DFT results

Formula	Symmetry	System	Functional	Result
As2Te2Se	R-3m, No. 166	temperature: 600, doping: 20	a constant relaxation time in r2SCAN	CRTA Seebeck coefficient α at an n-type carrier density of 10²⁰ cm⁻³ and 600 K -241 uV/K; thermopower at 600 K for hole doping of 10²⁰ cm⁻³ within the constant scattering time approximation 219 uV/K
Li6CaMg2Cu	R-3m	-	r2SCAN	formation enthalpy 0.01 eV/atom